Simulation summary

Ni₃Mn₂La (P6/mmm), (213̄0) surface plane | r2SCAN meta-GGA | work function Φ 3.2 eV
AgY₂Te (R3̄m), (101̄7) surface plane | r2SCAN meta-GGA | work function Φ 3.8 eV
Sc6Fe2Hg (Immm), (010) surface | r2SCAN meta-GGA | work function Φ 2.9 eV
Pd₇Mn₃ (C2/m), (010) surface plane | r2SCAN meta-GGA | work function Φ 4.6 eV
SrRhGe2 (Cmcm), (001) surface | r2SCAN meta-GGA | work function Φ 3.6 eV
SrPd2Ga2 (P4/nmm), (100) surface | r2SCAN meta-GGA | work function Φ 3.7 eV
GaPr₂ (Pnma), (210) surface plane | r2SCAN+rVV10 | work function Φ 3.3 eV
MgSc₂Ge₂ (P4/mbm), (100) surface plane | r2SCAN meta-GGA | work function Φ 4.0 eV
Zn₉Ni₂Sc₃ (Immm), (012) surface plane, treated as non-magnetic | r2SCAN meta-GGA | work function Φ 4.0 eV
Co₂Fe₅ (R3̄m), (101̄0) surface plane | r2SCAN+rVV10 | work function Φ 4.2 eV
HgCs₂AsI₆ (Fm3̄m), (210) surface plane | r2SCAN+rVV10 | work function Φ 4.7 eV
Ta4NbB6 (Cmmm), (111) surface | r2SCAN meta-GGA | work function Φ 4.3 eV
Ti2MoIr (Fm-3m), (111) surface | r2SCAN meta-GGA | work function Φ 3.6 eV
dizirconium silicide (I4/mcm), (101) surface plane | r2SCAN+rVV10 | work function Φ 3.3 eV
CuLa₂Sb₄ (P4̄m2), (112) surface plane | r2SCAN+rVV10 | work function Φ 4.1 eV
AuNb₃ (Pm3̄n), (210) surface plane | r2SCAN meta-GGA | work function Φ 4.2 eV